Calculated properties

Within GFN1-xTB (tight binding), PbTe (lead telluride) in P63/mmc (+1.6% strain along the [11-20] axis, no transverse cell relaxation) is found to have a lowest optical phonon at the zone centre (negative if imaginary) of 47.66 cm⁻¹.

Within HSE06 hybrid DFT, Cd5SeTe4 in R3m is found to have a lowest optical phonon at the zone centre (negative if imaginary) of 22.43 cm⁻¹.